With derived from the RPA on formation and cohesion (on PBEsol's orbitals), we obtain for KHg2-type SrAl$_{2}$ an E$_{form}$(RPA) of the compound, normalized to one Sr atom of -0.96 eV.